DFT results

Within vdW-DF2, cubic Li₂IrGa (#216) is found to have a density of states within about 0.2 eV of the Fermi level of 0.316 states/eV per atom, a mean Fermi velocity of 7.490 10⁵ m/s, a Drude plasma energy (mean over directions) of 5.918 eV and a resistivity times mean free path, ρλ (mean over directions) of 11.31 10⁻¹⁶ Ω m².
Within LDA, orthorhombic Ti₄Ru₃Al (#47) is found to have a density of states within about 0.2 eV of the Fermi level of 0.498 states/eV per atom.